First-principles data

compound, system, functional, remark, Ru 3d5/2 core-level shift with respect to the substrate line [eV]
bare RuAl(110), "surface Ru atom (bonded to 6 Al and 4 Ru, and to S of the adsorbate; 0.1 Å above the adsorbate-free surface's top heavy atom) beside reacted MeSH (split into CH3S (on Ru) and H (on Ru)), coverage 1.00 per nm²", PBEsol ΔSCF on r2SCAN+rVV10 geometries, "its lab check passed, but had no case like this; other products may be lower", 0.30